First-principles data

r²SCAN predicts that CsAg₃S₈ (R3̄m) has a net magnetic moment of 0.00 μB per atom.